{"compound": "electron-impact fragmentation of BiOCl gas into the cation BiO⁺ and the atomic anion Cl⁻", "method": "B2GP-PLYP-D3(BJ)//ωB97X-D3(BJ)", "remark": "not checked against measurements", "0 K thermochemical limit for the reaction [eV]": 7.35}